When CuCrAsO6 in P42nm is calculated with r²SCAN+U, the d$_{NN}$(As–O) is 1.83 Å, the d$_{NN}$(Cr–O) is 1.89 Å and the d$_{NN}$(Cu–O) is 1.94 Å.
We ran r²SCAN on orthorhombic LiSrSi$_{2}$ in Pnma, orthorhombic and found that its d$_{NN}$(Si–Si) is 2.34 Å, its d$_{NN}$(Li–Si) is 2.66 Å and its d$_{NN}$(Sr–Si) is 3.23 Å.
We ran r²SCAN on monoclinic Rb$_{2}$SbB$_{3}$O$_{8}$ in P2$_{1}$/c, monoclinic and found that its d$_{NN}$(B–O) is 1.36 Å, its d$_{NN}$(Sb–O) is 1.94 Å and its d$_{NN}$(Rb–O) is 2.72 Å.
We ran r²SCAN on monoclinic Na$_{3}$CeRh$_{2}$S$_{6}$ in C2/m, monoclinic and found that its d$_{NN}$(Rh–S) is 2.44 Å, its d$_{NN}$(Na–S) is 2.70 Å and its d$_{NN}$(Ce–S) is 2.77 Å.
We ran r²SCAN on tetragonal MnRhPdAl in I-4m2, tetragonal and found that its d$_{NN}$(Mn–Pd) is 2.64 Å, its d$_{NN}$(Mn–Rh) is 2.64 Å and its d$_{NN}$(Rh–Al) is 2.64 Å.
When ZrTiMn2 in P4/mmm is calculated with r²SCAN, the d$_{NN}$(Ti–Mn) is 2.68 Å and the d$_{NN}$(Zr–Mn) is 2.93 Å.
When LiBa4AuO6 in Cmcm is calculated with r²SCAN, the d$_{NN}$(Li–O) is 1.95 Å, the d$_{NN}$(Au–O) is 1.99 Å and the d$_{NN}$(Ba–O) is 2.61 Å.
We ran r²SCAN+rVV10 on triclinic C$_{17}$H$_{11}$NdO$_{11}$ in P-1, triclinic and found that its d$_{NN}$(H–O) is 0.98 Å, its d$_{NN}$(H–C) is 1.08 Å, its d$_{NN}$(C–O) is 1.23 Å, its d$_{NN}$(C–C) is 1.39 Å and its d$_{NN}$(Nd–O) is 2.36 Å.
We ran r²SCAN on Sc2FeIrGa4 in Amm2 and found that its d$_{NN}$(Fe–Ga) is 2.50 Å, its d$_{NN}$(Ga–Ga) is 2.52 Å, its d$_{NN}$(Ir–Ga) is 2.55 Å, its d$_{NN}$(Sc–Ir) is 2.81 Å and its d$_{NN}$(Sc–Ga) is 2.85 Å.
We ran r²SCAN on Ag2Au8Bi in C2/m and found that its d$_{NN}$(Au–Au) is 2.76 Å, its d$_{NN}$(Ag–Au) is 2.87 Å and its d$_{NN}$(Au–Bi) is 2.96 Å.
When orthorhombic LaFe$_{2}$Co$_{2}$B in Cmm2, orthorhombic is calculated with r²SCAN, the d$_{NN}$(Co–B) is 2.07 Å, the d$_{NN}$(Fe–B) is 2.13 Å, the d$_{NN}$(Fe–Co) is 2.42 Å, the d$_{NN}$(La–Co) is 2.93 Å and the d$_{NN}$(La–Fe) is 3.01 Å.
When orthorhombic YHfCu$_{6}$ in Pmm2, orthorhombic is calculated with r²SCAN, the d$_{NN}$(Cu–Cu) is 2.46 Å, the d$_{NN}$(Hf–Cu) is 2.68 Å and the d$_{NN}$(Y–Cu) is 2.84 Å.
When tetragonal Fe$_{2}$Ni$_{9}$Sb in P4/mmm, tetragonal is calculated with r²SCAN, the d$_{NN}$(Fe–Ni) is 2.47 Å, the d$_{NN}$(Ni–Ni) is 2.47 Å and the d$_{NN}$(Ni–Sb) is 2.54 Å.
When Cs2Mg2BiP in P4mm is calculated with r²SCAN+rVV10, the d$_{NN}$(Mg–P) is 2.71 Å, the d$_{NN}$(Mg–Bi) is 2.93 Å, the d$_{NN}$(Cs–P) is 3.72 Å and the d$_{NN}$(Cs–Bi) is 3.74 Å.
We ran r²SCAN on tetragonal Sc$_{5}$Ni$_{4}$Ir in P4/mmm, tetragonal and found that its d$_{NN}$(Sc–Ni) is 2.73 Å and its d$_{NN}$(Sc–Ir) is 2.77 Å.
When orthorhombic Ca$_{2}$Rh$_{2}$Sn in Immm, orthorhombic is calculated with r²SCAN, the d$_{NN}$(Rh–Sn) is 2.64 Å and the d$_{NN}$(Ca–Rh) is 3.08 Å.
When C10H8N12O2Zn2 in C2/c is calculated with r²SCAN+rVV10, the d$_{NN}$(N–H) is 1.02 Å, the d$_{NN}$(C–H) is 1.08 Å, the d$_{NN}$(N–N) is 1.28 Å, the d$_{NN}$(C–O) is 1.29 Å, the d$_{NN}$(C–N) is 1.32 Å and the d$_{NN}$(C–C) is 1.38 Å.
When monoclinic Ca$_{2}$PtPuO$_{6}$ in C2/m, monoclinic is calculated with r²SCAN+U, the d$_{NN}$(Pu–O) is 1.90 Å, the d$_{NN}$(Pt–O) is 2.00 Å and the d$_{NN}$(Ca–O) is 2.27 Å.
When cubic YCu$_{4}$Au$_{3}$O$_{12}$ in Im-3, cubic is calculated with r²SCAN, the d$_{NN}$(Cu–O) is 1.97 Å, the d$_{NN}$(Au–O) is 2.00 Å and the d$_{NN}$(Y–O) is 2.54 Å.
We ran r²SCAN+U on cubic Sr$_{2}$FePaO$_{6}$ in Fm-3m, cubic and found that its d$_{NN}$(Fe–O) is 2.01 Å, its d$_{NN}$(Pa–O) is 2.15 Å and its d$_{NN}$(Sr–O) is 2.94 Å.
We ran r²SCAN on tetragonal Fe$_{2}$RuZnC in P4/mmm, tetragonal and found that its d$_{NN}$(Fe–C) is 1.91 Å, its d$_{NN}$(Ru–C) is 2.00 Å and its d$_{NN}$(Ru–Zn) is 2.70 Å.
When orthorhombic SrGeOS$_{2}$ in P2$_{1}$2$_{1}$2$_{1}$, orthorhombic is calculated with r²SCAN, the d$_{NN}$(Ge–O) is 1.79 Å, the d$_{NN}$(Ge–S) is 2.16 Å and the d$_{NN}$(Sr–O) is 2.49 Å.
We ran r²SCAN on Mg6InSn5 in Immm and found that its d$_{NN}$(Mg–Sn) is 3.14 Å and its d$_{NN}$(Mg–In) is 3.18 Å.
When tetragonal Y$_{2}$Pt$_{3}$AgSi$_{4}$ in P-4m2, tetragonal is calculated with r²SCAN, the d$_{NN}$(Pt–Si) is 2.38 Å, the d$_{NN}$(Ag–Si) is 2.52 Å and the d$_{NN}$(Y–Si) is 3.17 Å.
When rhombohedral Na$_{2}$AgSbCl$_{6}$ in R3, rhombohedral is calculated with r²SCAN+rVV10, the d$_{NN}$(Sb–Cl) is 2.67 Å, the d$_{NN}$(Ag–Cl) is 2.68 Å and the d$_{NN}$(Na–Cl) is 2.72 Å.
We ran r²SCAN+U on orthorhombic RbSr$_{2}$CoO$_{4}$ in Cmcm, orthorhombic and found that its d$_{NN}$(Co–O) is 1.80 Å, its d$_{NN}$(Sr–O) is 2.46 Å and its d$_{NN}$(Rb–O) is 3.06 Å.
When monoclinic V$_{2}$W$_{2}$Al in C2/m, monoclinic is calculated with r²SCAN, the d$_{NN}$(V–W) is 2.64 Å and the d$_{NN}$(Al–Al) is 2.66 Å.
We ran r²SCAN+rVV10 on triclinic C$_{4}$H$_{8}$Li$_{2}$O$_{8}$ in P-1, triclinic and found that its d$_{NN}$(H–O) is 0.98 Å, its d$_{NN}$(H–C) is 1.10 Å, its d$_{NN}$(C–O) is 1.25 Å and its d$_{NN}$(Li–O) is 1.84 Å.
We ran r²SCAN on monoclinic Cu$_{10}$Te$_{4}$S$_{13}$ in Cm, monoclinic and found that its d$_{NN}$(Cu–S) is 2.21 Å and its d$_{NN}$(Te–S) is 2.37 Å.
When monoclinic KHgMnCl$_{5}$ in C2/c, monoclinic is calculated with r²SCAN+U+rVV10, the d$_{NN}$(Mn–Cl) is 2.35 Å, the d$_{NN}$(Hg–Cl) is 2.51 Å and the d$_{NN}$(K–Cl) is 3.09 Å.
We ran r²SCAN+U+rVV10 on Cu2PuO6 in P-1 and found that its d$_{NN}$(Pu–O) is 1.75 Å and its d$_{NN}$(Cu–O) is 1.85 Å.
When monoclinic Na$_{3}$Y$_{3}$MoO$_{8}$ in C2/m, monoclinic is calculated with r²SCAN+U, the d$_{NN}$(Mo–O) is 2.05 Å, the d$_{NN}$(Y–O) is 2.25 Å and the d$_{NN}$(Na–O) is 2.47 Å.